Ta5W6Mo [Immm], neutral W vacancy (next to 2 Mo and 6 Ta), 24-atom cell, from the pure elements by optPBE-vdW (remark: doubtful: it includes the strain energy of another functional's geometry) -> formation energy E_f 3.16 eV
O6PbRuTe [P312, trigonal] by MACE-MPA-0 (machine-learned potential) (remark: without LO-TO splitting) -> maximum zone-center phonon frequency (no LO-TO splitting) 570 1/cm